Simulation summary

Within r²SCAN-L, a neutral vacancy on the selenium sublattice (VSe) in ordered CdS₀.₆Se₀.₄ (Immm) (30-atom cell, from the pure elements) (remark: doubtful: it includes the strain energy of another functional's geometry) is found to have an E_form of 2.40 eV. The (11-20) surface of Mg4SeTe3 (R3m) (6.7 Å film) was studied in r2SCAN meta-GGA, where its E_vac − E_CBM equals 3.10 eV. A (010)-oriented slab of Ba-In-Bi compound Ba₃In₂Bi₄ (about 7 Å thick (on the ordered crystal's own axes), with Al for the outermost In) was studied in DFT (PBEsol), where its E_vac − E_CBM equals 3.03 eV. The (110) surface of K2NiF6 (Fm-3m) (5.7 Å film) was studied in r²SCAN+rVV10, where its surface energy γ equals 0.33 J/m^2. A (010) slab of TaFeGe (tantalum iron germanide) (Pnma) (3.8 Å film) was studied in MACE-MPA-0 (machine-learned potential), where its surface energy γ equals 1.85 J/m^2. Within r2SCAN meta-GGA, a (11-20) slab of InBP₂ (R3m) (7.3 Å film) is found to have a surface energy γ of 0.16 J/m^2. A (101) slab of Pt-Cu compound PtCu₂ (I4₁/amd) (10.9 Å film) was studied in r²SCAN+SOC, where its mean density of states in a window of roughly ±0.2 eV centred on E_F equals 0.538 states/eV per atom. Within PBEsol+DMFT, Pb₂TaRuO₆ (lead tantalum ruthenium oxide) (R-3) is found to have a largest paramagnetic-state d-shell local moment at long times of 0.874 μ_B and a maximum instantaneous local moment of a d shell of 1.372 μ_B. A (0001)-oriented slab of Cu-Sn compound Cu₃Sn (about 8 Å thick, with Al for the outermost Sn) was studied in DFT-LDA, where its mean density of states in a window of roughly ±0.2 eV centred on E_F equals 0.468 states/eV per atom. A neutral Se vacancy (site 2 of 3) in CoCr2SSe3 (P1) (28-atom cell) was studied in PBEsol+DMFT, where its largest paramagnetic-state d-shell local moment at long times equals 2.320 μ_B and its maximum instantaneous local moment of a d shell equals 2.900 μ_B. Within HSE06 hybrid DFT, a bismuth substitutional on tin (BiSn) (site 2 of 2) in K-Au-Sn compound K₃AuSn₄ (Pmmn) (1 in 16) (remark: doubtful) is found to have a theoretical maximum gap around the Fermi energy of 0.379 eV. Within HSE06 hybrid DFT, an iodine substitutional on bromine (IBr) in a sheet of C₃NH₅Br (1 in 4) is found to have a theoretical maximum gap around the Fermi energy of 4.533 eV and a theoretical E_gap (HOMO-LUMO) of 4.533 eV. Within HSE12s, the (100) surface of FePd2Ni5 (I4/mmm) (7.3 Å film) is found to have a theoretical band gap of 0.00 eV. Within DFT (PBEsol), a (100) slab of Y₄InSe₃ (yttrium indium selenide) (I4/mmm) (5.8 Å film) is found to have a surface energy γ of 0.67 J/m^2. Within HSE06 hybrid DFT, HfMoSn₂Se₈ (hafnium molybdenum tin selenide) (C2/m) is found to have a net magnetization of 0.16 μB/atom. Fluorine on a lattice site (FSi) in c-Si (1 in 32) was studied in r2SCAN meta-GGA, where its net spin magnetization integrated over the cell equals 1 μ_B and its maximum local spin moment equals 0.239 μ_B. A sheet of C2N2H5Cl (Cmc21) (1 layer) was studied in rVV10, where its effective mass of electrons equals 4.80 m_0. Within DFT (PBEsol), a (100)-oriented slab of AgZn₂GaS₄ (silver zinc gallium sulfide) (about 11 Å thick ({110} on the underlying tetragonal axes), with Se for the outermost S) is found to have an E_vac − E_CBM of 4.56 eV. Within revTPSS, W substituting for Si (site 2 of 2) in Pd2Si (P31m) (1 in 9) (remark: doubtful: it includes the strain energy of another functional's geometry) is found to have an energy of substitution of 3.44 eV. the Mg-Ga-Al compound MgGa₂Al₂ (I4/mmm) was studied in rMS-RPBEl (remark: doubtful: it includes the strain energy of another functional's geometry), where its enthalpy of formation equals -0.03 eV per atom. Within DFT (PBEsol), a zinc substitutional on germanium (ZnGe) (9-fold site) in Y₅Ge₃ (yttrium germanide) (Fmmm) (1 in 12) is found to have a mean density of states in a window of roughly ±0.4 eV centred on E_F of 1.048 states/eV per atom. A (110) slab of Mg-Au-Bi compound Mg₂Au₃Bi (P4/mmm) (4.7 Å film) was studied in HSE12s (remark: doubtful: it includes the strain energy of another functional's geometry), where its surface energy γ equals 0.63 J/m^2. Within r²SCAN+SOC, the Ca-Ag-Pd-Zn compound Ca₄Ag₃PdZn₂ (C2) is found to have a mean density of states in a window of roughly ±0.4 eV centred on E_F of 0.506 states/eV per atom. W2VSnS8 (Imm2) was studied in r²SCAN+rVV10, where its mean density of states in a window of roughly ±0.4 eV centred on E_F equals 0.211 states/eV per atom, its spin polarization near the Fermi level equals 34.11 % and its maximum local spin moment equals 1.248 μ_B.